Computed values

When the band of the O-H stretch of weakly hydrogen-bonded OH bonded to Si (one mode per cell) at the reacting site after the step O-H* + Ir(MeCp)(chd) → O-Ir(chd)* + MeCpH (chd = 1,3-cyclohexadiene) on α-cristobalite SiO2(101) with 4.9 single silanols per nm² (1.6 nm² cell) is calculated with r2SCAN+rVV10 (remark: the product may have lower forms), the average bond length for the stretching mode is 0.963 Å, the longitudinal interatomic force constant (Cartesian IFC) of the bond is 49.5 eV/Å² and the H···O H-bond distance is 2.60 Å.